DFT results

| Formula | Space group | Method | Remark | Result |
|---|---|---|---|---|
| NiAg2Sr2O2Se2 | I4/mmm, no. 139 | PBEsol | - | elastic constant C13 52.35 GPa; elastic constant C33 76.58 GPa; elastic constant C44 38.50 GPa; largest spin moment on one atom 0.591 μB; Poisson's ratio (Hill average) 0.304; longitudinal speed of sound in a polycrystal 4.202 km/s |
| Ir4Mn | I4/m, no. 87 | PBEsol | not the ground state | elastic constant C13 208.3 GPa; elastic constant C33 493.3 GPa; elastic constant C44 255.6 GPa; largest spin moment on one atom 2.086 μB; Poisson's ratio (Hill average) 0.222; longitudinal speed of sound in a polycrystal 5.376 km/s |
| CaCo2B2N | I4/mmm | PBEsol | - | elastic constant C13 130.8 GPa; elastic constant C33 378.3 GPa; elastic constant C44 90.61 GPa; largest spin moment on one atom 0.216 μB; Poisson's ratio (Hill average) 0.306; longitudinal speed of sound in a polycrystal 7.707 km/s |
| Co3Rh | P4/mmm, no. 123 | PBEsol | - | elastic constant C13 192.7 GPa; elastic constant C33 299.3 GPa; elastic constant C44 166.2 GPa; largest spin moment on one atom 1.682 μB; Poisson's ratio (Hill average) 0.289; longitudinal speed of sound in a polycrystal 6.142 km/s |
| Zn2Cd3Se2Te3 | R3m, no. 160 | PBEsol | - | elastic constant C13 32.07 GPa; elastic constant C33 84.05 GPa; elastic constant C44 15.43 GPa; Poisson's ratio (Hill average) 0.335; longitudinal speed of sound in a polycrystal 3.555 km/s; transverse speed of sound in a polycrystal 1.772 km/s |
| NiPt2CoFe4 | P4mm, no. 99 | PBEsol | - | elastic constant C13 186.8 GPa; elastic constant C33 301.6 GPa; elastic constant C44 126.7 GPa; largest spin moment on one atom 2.854 μB; Poisson's ratio (Hill average) 0.308; longitudinal speed of sound in a polycrystal 5.331 km/s |
| TlCsTe | P3m1, no. 156 | LDA | - | elastic constant C13 17.60 GPa; elastic constant C33 20.83 GPa; elastic constant C44 15.74 GPa; Poisson's ratio (Hill average) 0.346; longitudinal speed of sound in a polycrystal 2.152 km/s; transverse speed of sound in a polycrystal 1.045 km/s |
| Fe4Co3Pd | I4/mmm | PBEsol | - | elastic constant C13 199.5 GPa; elastic constant C33 260.6 GPa; elastic constant C44 123.5 GPa; largest spin moment on one atom 2.764 μB; Poisson's ratio (Hill average) 0.339; longitudinal speed of sound in a polycrystal 5.853 km/s |
| NaLi2LaP2 | P-3m1 | PBEsol | - | elastic constant C13 26.11 GPa; elastic constant C33 83.21 GPa; elastic constant C44 49.06 GPa; Poisson's ratio (Hill average) 0.173; longitudinal speed of sound in a polycrystal 5.657 km/s; transverse speed of sound in a polycrystal 3.558 km/s |
| HgCaI2 | R-3m, no. 166 | WC | doubtful: it relaxed to a cell whose proportions differ from the given one's by over 8% | elastic constant C13 5.80 GPa; elastic constant C33 15.09 GPa; elastic constant C44 6.74 GPa; Poisson's ratio (Hill average) 0.229; longitudinal speed of sound in a polycrystal 1.854 km/s; transverse speed of sound in a polycrystal 1.099 km/s |
| Pd4PtFe5 | P4/mmm, no. 123 | PBEsol | - | elastic constant C13 151.4 GPa; elastic constant C33 307.1 GPa; elastic constant C44 120.1 GPa; largest spin moment on one atom 2.959 μB; Poisson's ratio (Hill average) 0.295; longitudinal speed of sound in a polycrystal 5.413 km/s |
| Cu4Ni5Co | P4/mmm, no. 123 | PBEsol | - | elastic constant C13 174.3 GPa; elastic constant C33 266.1 GPa; elastic constant C44 123.9 GPa; largest spin moment on one atom 1.703 μB; Poisson's ratio (Hill average) 0.321; longitudinal speed of sound in a polycrystal 5.803 km/s |
| Mn2PbO6 | P-31m, no. 162 | PBEsol | not the ground state | elastic constant C13 59.17 GPa; elastic constant C33 87.94 GPa; elastic constant C44 70.02 GPa; largest spin moment on one atom 2.344 μB; Poisson's ratio (Hill average) 0.222; longitudinal speed of sound in a polycrystal 5.260 km/s |
| HfZrVS6 | P312 | rVV10 | - | elastic constant C13 14.27 GPa; elastic constant C33 45.88 GPa; elastic constant C44 10.07 GPa; largest spin moment on one atom 1.055 μB; Poisson's ratio (Hill average) 0.255 |
| chalcopyrite ZnGeN2 | - | PBEsol | - | elastic constant C13 146.2 GPa; elastic constant C33 257.1 GPa; elastic constant C44 142.2 GPa; Poisson's ratio (Hill average) 0.271; longitudinal speed of sound in a polycrystal 7.165 km/s; transverse speed of sound in a polycrystal 4.014 km/s |
| Mg2ZnBN3 | P63/mmc | PBEsol | - | elastic constant C13 58.61 GPa; elastic constant C33 248.7 GPa; elastic constant C44 22.31 GPa; Poisson's ratio (Hill average) 0.346 |